Simulation summary

Task: estimate the r²SCAN result for BaSr2F6 [I4/mmm].
Answer: conduction-band effective mass 0.61 m_0

Task: estimate the r2SCAN+rVV10 result for ZrWMoO₈ [P3m1].
Answer: conduction-band effective mass 1.00 m_0

Q: What does r²SCAN give for K₂BaBe₂H₈ [R3̄m]?
A: The conduction-band effective mass is 0.64 m_0.

Q: What does r²SCAN give for Re₄Si₇ [Cm]?
A: The conduction-band effective mass is 0.46 m_0.

Task: estimate the r2SCAN+rVV10 result for Pb(HF2)F3 [C2/c].
Answer: conduction-band effective mass 0.73 m_0

Task: estimate the r2SCAN+rVV10 result for SbSe₆IF₆ [P2/c].
Answer: conduction-band effective mass 1.10 m_0

Task: estimate the r²SCAN result for CaHf(PO₄)₂ [Pnma].
Answer: conduction-band effective mass 7.40 m_0

Task: estimate the r²SCAN result for Na₂TeO₃ [P2₁/c].
Answer: conduction-band effective mass 1.20 m_0

Q: What does r2SCAN+rVV10 give for KPbYCl₆ [P3̄1c]?
A: The conduction-band effective mass is 3.00 m_0.

Q: What does r²SCAN give for Cu₅MgO₈ [F4̄3m]?
A: The conduction-band effective mass is 2.20 m_0.

Task: estimate the r2SCAN+rVV10 result for CdSe [P6₃/m].
Answer: conduction-band effective mass 0.16 m_0
As measured, CdSe (wurtzite, P63mc) has an electron mass of 0.13 m_e (300 K).

Q: What does r2SCAN+rVV10 give for ZrSn₂Br₈ [C2/m]?
A: The conduction-band effective mass is 1.10 m_0.